Calculated properties

Q: What does DFT-LDA give for a C_i (q = 0) center in tetragonal HfPd14Al (P4/mmm, no. 123) (32-atom cell, chemical potentials of the pure elements) (remark: doubtful: it includes the strain energy of another functional's geometry)?
A: The formation enthalpy is 0.21 eV.

Task: estimate the DFT (PBEsol) result for the (110) surface of Y3Co2Zn (P4/mmm) (7.1 Å film).
Answer: calculated band gap Eg 0.00 eV

Task: estimate the SG4 result for a Br_S center in 2H-NbS2 (x_Br = 2.78%) (remark: doubtful: the cells may differ in a second way, such as a distortion that only some of them made, so their differences needn't come from the stated change).
Answer: DOS near EF (about ±0.4 eV) 0.641 states/eV per atom

Task: estimate the optPBE-vdW result for a H_i (q = 0) center in hexagonal LaNi6Si4 (P-6m2, no. 187) (33-atom cell, chemical potentials of the pure elements) (remark: doubtful: it includes the strain energy of another functional's geometry).
Answer: formation enthalpy 0.75 eV

Q: What does SOGGA give for tetragonal U2Fe2Sn(100) (P4/mbm, no. 127) (3.6-Å-thick slab) (remark: doubtful)?
A: The electron work function is 3.08 eV.

Q: What does DFT (PBEsol) give for orthorhombic VCr(010) (Cmmm, no. 65) (8.3-Å-thick slab)?
A: The surface energy σ is 3.06 J/m^2.

Q: What does HSE06 hybrid DFT give for a neutral Se vacancy (next to 3 Cd and 1 Zn) in Cd3ZnSSe3 (Amm2) (32-atom cell, from the pure elements) (remark: doubtful: it includes the strain energy of another functional's geometry)?
A: The formation enthalpy is 2.93 eV.

Q: What does r2SCAN meta-GGA give for tetragonal LaMn2Al2C (P4/mmm, no. 123) (remark: doubtful: the cell may not be fully relaxed)?
A: The largest single-site spin moment (m_max) is 2.473 μ_B.